cubic GaN (100) slab model (rock salt, Fm-3m, 9 cation layers, no substrate), pristine surface | r2SCAN+rVV10 (remark: this method missed its lab check) | Δd_1,2/d_bulk (cation layers counted from the surface, average of both surfaces) -2.6 % | Δd_2,3/d_bulk (cation layers counted from the surface, average of both surfaces) 0.4 % | Δd_3,4/d_bulk (cation layers counted from the surface, average of both surfaces) -0.1 % | Δd_4,5/d_bulk (cation layers counted from the surface, average of both surfaces) 0.0 %
freestanding (101)-oriented tetragonal ZrO2 (P42/nmc) thin film with a thickness of 6 cation layers, surface cell repeated 1 by 2, nothing adsorbed, indexed using cell edges of 3.6, 3.6 and 5.2 Å | r2SCAN+rVV10 (remark: this method missed its lab check) | Δd_1,2/d_bulk (cation layers counted from the surface, average of both surfaces) -1.4 % | Δd_2,3/d_bulk (cation layers counted from the surface, average of both surfaces) -0.2 % | Δd_3,4/d_bulk (cation layers counted from the surface, average of both surfaces) -0.2 %
freestanding (11-20)-oriented film of wurtzite ZnO (P63mc, 10 cation layers thick), HF coverage of 3 per 29 Å² on each side | r2SCAN+rVV10 (remark: not checked against measurements) | Δd_1,2/d_bulk (cation layers counted from the surface, average of both surfaces) 11.8 % | Δd_2,3/d_bulk (cation layers counted from the surface, average of both surfaces) -3.5 % | Δd_3,4/d_bulk (cation layers counted from the surface, average of both surfaces) 2.0 % | Δd_4,5/d_bulk (cation layers counted from the surface, average of both surfaces) -1.2 % | Δd_5,6/d_bulk (cation layers counted from the surface, average of both surfaces) 1.0 %
freestanding rutile-type GeO2 (P42/mnm) nanosheet with (110) faces and a thickness of 3 cation layers, pristine surface | r2SCAN+rVV10 (remark: this method missed its lab check) | Δd_1,2/d_bulk (cation layers counted from the surface, average of both surfaces) 0.8 %
a free-standing (110) film of 2 cation layers cut from rutile (P42/mnm) TiO2, bare | r2SCAN+rVV10 (remark: this method missed its lab check) | Δd_1,2/d_bulk (cation layers counted from the surface, average of both surfaces) 1.2 %
freestanding (101)-oriented tetragonal Hf0.5Zr0.5O2 (P42/nmc) thin film with a thickness of 5 cation layers, indices defined for lattice constants 3.6, 3.6, 5.2 Å, hafnium and zirconium occupying alternate planes, double-sided adsorption with 4 HF per side in a 45 Å² cell | r2SCAN+rVV10 (remark: not checked against measurements; it may have no barrier to the lower form; sensitive to the arrangement of H; only metastable) | expansion (+) or contraction (−) of the 1–2 cation layer spacing relative to bulk (numbering starts at the face with the higher vacuum level) 0.5 % | expansion (+) or contraction (−) of the 2–3 cation layer spacing relative to bulk (numbering starts at the face with the higher vacuum level) 0.4 % | expansion (+) or contraction (−) of the 3–4 cation layer spacing relative to bulk (numbering starts at the face with the higher vacuum level) 0.4 % | expansion (+) or contraction (−) of the 4–5 cation layer spacing relative to bulk (numbering starts at the face with the higher vacuum level) 0.3 %
a free-standing (100) film of 8 cation layers cut from rock salt (Fm-3m) MgO, 2×2 cell, with 1 × (3 O replaced by 2 N) on each face per 35 Å² cell | r2SCAN+rVV10 (remark: not checked against measurements) | Δd_1,2/d_bulk (cation layers counted from the surface, average of both surfaces) 3.9 % | Δd_2,3/d_bulk (cation layers counted from the surface, average of both surfaces) 0.5 % | Δd_3,4/d_bulk (cation layers counted from the surface, average of both surfaces) 0.2 % | Δd_4,5/d_bulk (cation layers counted from the surface, average of both surfaces) 0.0 %
freestanding (001)-oriented tetragonal HfO2 (P42/nmc) thin film with a thickness of 6 cation layers, orientation given for a 3.6 × 3.6 × 5.2 Å bulk cell, each surface carrying 2 adsorbed HCl per 25 Å² | r2SCAN+rVV10 (remark: not checked against measurements) | Δd_1,2/d_bulk (cation layers counted from the surface, average of both surfaces) -1.3 % | Δd_2,3/d_bulk (cation layers counted from the surface, average of both surfaces) 0.1 % | Δd_3,4/d_bulk (cation layers counted from the surface, average of both surfaces) 0.0 %